Q: What does r2SCAN+rVV10 give for BiHgI in C2/m?
A: The n(I 5p) per atom summed over filled states is 5.5 and the occupied I 5p band center relative to the valence band maximum is -2.46 eV.

Q: What does DFT-r2SCAN give for CoNiAs2 in P-3m1?
A: The n(As 4p) per atom summed over filled states is 3.6 and the occupied As 4p band centre relative to EF is -4.45 eV.

Task: estimate the DFT-r2SCAN result for NaMg(SO4)F·2H2O in P21/m.
Answer: n(H 1s) per atom summed over filled states 0.4, occupied H 1s band center relative to the valence band maximum -7.09 eV, n(S 3p) per atom summed over filled states 1.2, occupied S 3p band center relative to the valence band maximum -5.87 eV, n(O 2p) per atom summed over filled states 5.0 and occupied O 2p band center relative to the valence band maximum -3.12 eV

Task: estimate the DFT-r2SCAN result for LaCuTa2O7Cl in P4/mmm.
Answer: n(Ta 5d) per atom summed over filled states 2.3, occupied Ta 5d band center relative to the valence band maximum -5.02 eV, n(O 2p) per atom summed over filled states 4.9, occupied O 2p band center relative to the valence band maximum -3.63 eV, n(Cl 3p) per atom summed over filled states 5.6 and occupied Cl 3p band center relative to the valence band maximum -1.68 eV